Calculated properties

* AuK2P in No. 63, Sr_K, in the growth that favours it most: r2SCAN+rVV10 with HSE06 band edges defect formation energy of the +1 charge state for E_F at the valence band edge -0.52 eV, defect formation energy of the 0 charge state for E_F at the valence band edge 0.94 eV
* γ-MoC in P-6m2, neutral C vacancy, C-rich: r2SCAN formation energy 2.0 eV
* Al3Hf3C5 in No. 194, Si in dilute solid solution: r2SCAN (remark: it replaces Al) E_sol at the solubility limit 0.63 eV, volume change of the host lattice -2.2 Å³ per solute atom
* ZnCu2SiSe2S2 (110) in No. 5, terminated by a half-occupied layer of Zn, with Se beneath, from the bulk band edges: r2SCAN electron affinity (EA) 3.8 eV
* zinc-blende SiGe, F_i-V_Si complex, an ordered alloy: HSE06 (remark: v_Si–F_i(0) can rearrange into a lower defect; F_i can rearrange into a lower defect) binding energy of the complex (E_F = E_v + E_g/2, energy released on pairing) 1.35 eV, binding energy of the complex (neutral defects, energy released on pairing) 2.08 eV
* orthorhombic Bi2Se3 in Pnma, N on Se's site, site 4c at 0.22 0.25 0.3: r2SCAN+rVV10 with HSE06 band edges unpaired-electron count n_unp at a net charge of +3 0.00, unpaired-electron count n_unp at a net charge of +2 1, unpaired-electron count n_unp at a net charge of +1 0.00, unpaired-electron count n_unp at a net charge of -1 0.00
* Ni3Ge0.75Sn0.25 in Pm-3m, random alloy: r2SCAN V/N 11 A^3/atom
* SrSnO3 (strontium tin oxide) in No. 63, N_O, site 8f at 0 0.37 0.55: r2SCAN with HSE06 band edges (remark: further charges may be stable) transition level ε(0/1−) measured from the VBM 2.78 eV, transition level ε(0/1−) measured down from the CBM 1.34 eV
* beta-Ga2O3 in C2/m, Be on Ga's site next to C on O's site: HSE06 (remark: the host may rearrange around C_O(+2)) binding energy of the complex ((Be_Ga–C_O) (q = +1) from Be_Ga (q = -1) + C_O (q = +2), energy released on pairing) 1.08 eV
* Sr2TaN3 in Cmc21, N vacancy, site 8b at 0.14 0.2 0.53: HSE06 (remark: further charges may be stable) transition level ε(2+/1+) measured from the VBM 0.45 eV, transition level ε(2+/1+) measured down from the CBM 2.83 eV, transition level ε(1+/0) measured from the VBM 2.81 eV, transition level ε(1+/0) measured down from the CBM 0.47 eV
* AgCu4Zr in No. 216, Si in dilute solid solution: r2SCAN (remark: it replaces Cu) E_sol at the solubility limit 0.32 eV, volume change of the host lattice 0.3 Å³ per solute atom
* Ba3Ta5O15 in P4/mbm, (110) surface, ending in half a plane of O over half a plane of Ba, O, half a plane of O and Ta2O2: r2SCAN outward displacement of the outermost O atoms relative to the slab centre -0.15 Å